Simulation summary

With DFT (PBE), we obtain for double perovskite WCaBa₂O₆ [Fm3̄m] a crystal density of 6.51 g/cc and an atomization energy per atom of 6.09 eV per atom.